DFT results

LaCa2S3 (P-3m1)
functional: PET-OMat-S (machine-learned potential)
bulk modulus: 62 GPa

Cu2AgB (R3m)
functional: DFT (PBEsol)
bulk modulus: 145 GPa

Pd3Rh2 (I4/mmm)
functional: PET-OMat-S (machine-learned potential)
bulk modulus: 187 GPa

ordered Hf0.75Ti0.25C (Pm-3m)
functional: DFT (PBEsol)
bulk modulus: 249 GPa

InCuPtSc (F-43m)
functional: HSE06 hybrid DFT
bulk modulus: 128 GPa

Al6Pt (C2/m)
functional: DFT (PBEsol)
bulk modulus: 105 GPa

Cr3Si-type PtTa3
functional: HISS
bulk modulus: 253 GPa

LuSc2Co3C6 (C2)
functional: DFT (PBEsol)
bulk modulus: 194 GPa

NbGaBa2O6 (Fm-3m)
functional: PET-OMAD-S (machine-learned potential)
bulk modulus: 158 GPa

NiAs-type SnIr
functional: PET-OMAD-S (machine-learned potential)
bulk modulus: 165 GPa

InHf2N (R3m)
functional: MACE-MPA-0 (machine-learned potential)
bulk modulus: 155 GPa

Pb4CdS5 (I4)
functional: DFT (PBEsol)
bulk modulus: 57 GPa